Calculated properties

Na2BaSiO4 (space group I-42m)
functional: r²SCAN
V/N: 14.1 Å3/atom

CuGaMoO5 (space group #2)
functional: r²SCAN
V/N: 11.7 Å3/atom

CeCo4Al (space group #65)
functional: r²SCAN
V/N: 14.7 Å3/atom

SrZr2NbN5 (space group #12)
functional: r²SCAN
V/N: 13.4 Å3/atom

NaCuMnSe2 (space group #156)
functional: r²SCAN
V/N: 20.8 Å3/atom

MnCo3Al2 (space group #123)
functional: r²SCAN
V/N: 11.5 Å3/atom

Mg15Ni7Al8O15 (space group #123)
functional: r²SCAN
V/N: 10.2 Å3/atom

Ba2NiGe2P5 (space group P1)
functional: r²SCAN
V/N: 23.5 Å3/atom